Simulation summary

We ran DD-RSH-CAM on a substitutional rhodium impurity at the aluminum site in InAl3P4 (space group P-43m, No. 215) (ordered alloy) (remark: less sure for a partly filled d or f shell) and found that its (+/0) CTL above the VBM is 0.74 eV, its (+/0) CTL below the CBM is 1.81 eV, its (0/-) CTL above the VBM is 1.35 eV, its (0/-) CTL below the CBM is 1.20 eV, its (-/2-) CTL above the VBM is 2.16 eV and its (-/2-) CTL below the CBM is 0.39 eV.
When an adsorbed Pt monomer at a type-B step (triangular microfacet) on Ir(111) is calculated with transition-state theory on r2SCAN+rVV10 (remark: this method missed its lab check on barriers; the program warned about an electronic state), the adatom jump rate per path on the terrace at 25 °C is 7.9e+06 s⁻¹, the adatom jump rate per path on the terrace at 100 °C is 9.3e+07 s⁻¹, the adatom jump rate per path on the terrace at 250 °C is 1.5e+09 s⁻¹ and the adatom jump rate per path on the terrace at 400 °C is 7.3e+09 s⁻¹.
We ran r2SCAN on a substitutional aluminum impurity at the hafnium site adjacent to a substitutional tungsten impurity at the hafnium site in hafnium zirconate (space group Pc, No. 7) (polar o-phase, (001) planes stacked Hf/Zr/Hf/Zr, q = +1) (remark: such values missed their lab check) and found that its O 1s binding energy shift relative to defect-free bulk in the initial-state approximation (single atom 1.0 Å from the defect centre) is 0.19 eV, its O 1s binding energy shift relative to defect-free bulk in the initial-state approximation (single atom 1.6 Å from the defect centre) is 0.76 eV, its initial-state O 1s ΔBE referenced to the defect-free host (1 atom, distance to defect center 2.4 Å, algebraic minimum over 2 nonequivalent sites at that distance) is -0.23 eV, its initial-state O 1s core-level shift (CLS, binding-energy scale) from pristine bulk for one atom in the shell 2.4 Å from the defect center, higher in value of the shell's 2 site classes is 0.54 eV, its O 1s binding energy shift relative to defect-free bulk in the initial-state approximation (single atom 2.7 Å from the defect centre) is -0.06 eV and its O 1s binding energy shift relative to defect-free bulk in the initial-state approximation (single atom 2.8 Å from the defect centre) is -0.03 eV.
When a boron substitutional adjacent to a sulfur substitutional in alpha-germanium (at the measured lattice, charge 0, spin 1/2, about Cs symmetry, nucleus: S with 1 B at 2.01 Å and 2 Ge at 2.46 Å, part of the defect, 2.96 Å from the atom with the most spin) is calculated with r2SCAN on HSE06 geometries, the quadrupole coupling constant (QCC) eQV_zz/h for sulfur-33 is 20.9 MHz and the integrated spin magnetization in the atom's Voronoi volume is 0.118 electrons.
When one Ca atom on suspended single-layer 1H-WS2 with a vacancy cluster of one W plus its six nearest-neighbour S atoms (at the relaxed adatom position) is calculated with r2SCAN+rVV10 (remark: this method missed its lab check), the normal distance to the central plane of the 2D layer is 1.41 Å.
When the recoil ejection of AlCl2 from the surface of bare α-Al2O3(0001) treated so that O is replaced by 2 Cl (5.1 per nm²) (single-trajectory MD, 4.294 eV recoil of the whole AlCl2 group along the outward surface normal, 2 Al-Cl bonds to the surface, Al 1.59 Å below the highest atom, 1.37 nm² cell, 0 K, departing fragment including ligands taken along by the kicked atoms and excluding any that broke off) is calculated with r2SCAN molecular dynamics (remark: may be off, as the trajectory didn't conserve energy well), the vertical rise of the escaping fragment at 20.04 fs is 0.56 Å, the vertical rise of the escaping fragment at 41.04 fs is 1.04 Å and the vertical rise of the escaping fragment at 74.04 fs is 1.51 Å.
We ran HSE06-D3(BJ)//r2SCAN+rVV10 on the etch step (*Si)2(*SiI)SiI + HF(g) → (*Si)2(*SiI)SiF + HI(g) (HF replacing I) on Si(100)-(2×1), with one I on each dimer atom (1.18 nm² cell) (remark: includes the strain of a crowded layer; its k-points omit Γ, so the gap may be too wide) and found that its bottom of the slab's unoccupied states relative to vacuum at the end of the step, with any evolved gas removed is -4.08 eV.
When a substitutional manganese impurity at the gallium site adjacent to a nitrogen monovacancy in wurtzite gallium mononitride (space group P6_3mc, No. 186) (M_tot = 4 μ_B at q = +3, M_tot = 3 μ_B at q = +2) is calculated with HISS (remark: this method missed its lab check), the (3+/2+) CTL above the VBM is 0.85 eV and the (3+/2+) CTL below the CBM is 3.20 eV.
When interstitial H in amorphous Sn-Zn-O with an Sn/Zn atomic ratio of 1/1 (site-averaged over 5 sites (1 Sn around each), EF = CBM, vs ½H2) is calculated with HSE06 (remark: a learned potential made the glass; not checked against measurements), the formation energy E_f of the -1 charge state (-1 state restricted to the hydride) is 1.25 eV.
When a substitutional scandium impurity at the silicon site adjacent to a substitutional vanadium impurity at the silicon site in 4H-carborundum (space group P6_3mc, No. 186) (4H polytype, charge -1, spin 1/2, on the quasi-cubic site of Si and the quasi-cubic site of Si, about C1 symmetry, nucleus: Si with 4 C at 1.87 to 1.90 Å, 3.05 Å from the atom with the most spin, mean of 2 alike) is calculated with DD-PBE0 on HSE06 geometries (remark: the isotropic part lacks core polarization), the ²⁹Si a_iso is -32.0 MHz and the axial component b of the ²⁹Si hyperfine tensor (A∥ = a + 2b) is -1.58 MHz.
We ran LAK on r2SCAN geometries on bulk CdTe (F-43m) in which 1.56% of the cadmium sites are occupied by indium (impurity density 2.3×10²⁰ cm⁻³) (neutral dopants in a periodic supercell, lattice constants fixed at the undoped r2SCAN+rVV10 values, without SOC) (remark: not checked against measurements; its carriers are neither clearly free nor bound) and found that its shift of the valence band maximum on doping, referenced to the host atomic cores is -0.013 eV, its retained spectral weight at the valence band maximum (VBM) is 99 %, its indium character of the valence band edge is 0.1 %, its VBM spin splitting (minority − majority) is 0.002 eV, its CBM energy of the doped crystal relative to the pristine CBM, after alignment at the host cores is -0.077 eV and its remaining spectral weight at the bottom of the conduction band is 87 %.
When the band of the rock of CH3 bonded to N (mixed with the antisymmetric N-C stretch of CH3 bonded to N; the 3rd highest in wavenumber of 3 such; 4 modes per cell) at the reacting site after the step N-H* + HfCp(NMe2)3 → N-Hf(C5H5)(NMe2)2* + HNMe2 on β-Si3N4(0001) with 6.0 NH2 and 6.0 NH per nm² (1.5 nm² cell) is calculated with PBEsol (remark: not checked against measurements; the product may have lower forms; rough, from few k-points), the in-plane IR intensity per cell (x + y) is 7.3 km/mol.
We ran HSE06 on an N vacancy near the interface of HfO2 on GaN(0001) (0.9 Å into the GaN from interface 2, the N face, (000-1), of GaN against HfO2, at a site bonded to 3 Ga + 1 Hf) (remark: one site in one model; a metastable level; the defect moves or rebonds away from this site; includes a wider rearrangement of the stack; this method missed its lab check) and found that its vertical trap level above EV of GaN, charge state +2 → +3 is 1.85 eV, its reorganisation energy released in charge state +3 after vertical charge transition from +2 is 1.23 eV and its configuration coordinate displacement ΔQ for the +3/+2 transition is 9.2 amu^½ Å.
When AlH(CH3)2Cl(ads) → Al(CH3)2Cl(ads) + H(ads) on RuAl(110) with mixed Al/Ru termination is calculated with harmonic transition-state theory on RPBE//rev-vdW-DF2 (remark: the saddle is mainly another motion than the bond's breaking; further bonds break past the saddle), the decadic logarithm of the forward rate coefficient in s⁻¹ at 200 °C is 12.7, the decadic logarithm of the forward rate coefficient in s⁻¹ at 300 °C is 12.7, the decadic logarithm of the forward rate coefficient in s⁻¹ at 400 °C is 12.7 and the log₁₀(k_−1/s⁻¹), reverse step, per site with θ = 1 for each reacting adsorbate, T = 300 °C is 7.2.
When a substitutional yttrium impurity at the germanium site in α-quartz germanium oxide (charge +1, spin 1, about C1 symmetry, nucleus: O with 2 Ge at 1.75 to 1.76 Å, 5.36 Å from the atom with the most spin) is calculated with PBEsol on HSE06 geometries (remark: a lower, rearranged state exists; the ground state is unsure), the isotropic hyperfine interaction with the oxygen-17 nucleus is -6.96 MHz, the ¹⁷O anisotropic HFCC A_aniso (A∥ = A_iso + 2A_aniso) is -2.95 MHz, the ¹⁷O NQCC is -7.04 MHz and the integrated spin magnetization in the atom's Voronoi volume is 0.036 electrons.
We ran HSE06 on a substitutional sulfur impurity at the oxygen site adjacent to an oxygen monovacancy in monoclinic hafnium dioxide (space group P2_1/c, No. 14) (3-fold Hf-coordinated O site (mean distance 2.08 Å) and 3-fold Hf-coordinated O site (mean distance 2.08 Å), total magnetic moment 1 μB for q = -1 and 0 μB for q = -2) (remark: it has rearranged away from the named sites; one charge is never the lowest (negative U); the host also self-traps holes; such values missed their lab check) and found that its free-to-bound emission linewidth at 0 K (hole capture in charge state -2) is 0.44 eV.